DFT results

When monoclinic Bi6Y5Lu (C2/m, monoclinic) is calculated with r2SCAN meta-GGA, the density of states N(E) averaged over approximately EF ± 0.4 eV is 0.124 states/eV per atom.